Crystal	System	Theory	Remark	V_bi at D = 0 (top electron barrier minus bottom) [V]
shorted FeCAP made of (001)-oriented Pca21 Hf0.5Zr0.5O2 and Mo(110) electrodes	8 cation planes thick, ordered alloy, bcc Mo strained to fit the film, single domain, polarization counted from cubic fluorite, with Sn in place of all the outermost cations at its top interface	LDA on r²SCAN+rVV10 geometries	not checked against measurements; an interface reacted; such voltages were far off in lab checks, mostly with the wrong sign	0.58
shorted FeCAP made of (111)-oriented Pca21 Hf0.5Zr0.5O2 and Ru(0001) electrodes	6 cation planes thick, ordered alloy, hcp Ru strained to fit the film, abrupt single-domain model, polarization counted from cubic fluorite, with Pt in place of the metal of the electrode's first plane at its top interface	RPBE on r²SCAN+rVV10 geometries	not checked against measurements; such voltages were far off in lab checks, mostly with the wrong sign	0.25
(001)-oriented polar orthorhombic Hf0.5Zr0.5O2 (space group Pca2_1) between short-circuited titanium-terminated TiN(111) electrodes	8 cation planes thick, ordered alloy, rock-salt TiN strained to fit the film, abrupt single-domain model, polarization counted from cubic fluorite, with Nb in place of all the outermost cations and 1/2 O added for each outermost cation at its top interface	RPBE on r²SCAN+rVV10 geometries	not checked against measurements; such voltages were far off in lab checks, mostly with the wrong sign	0.86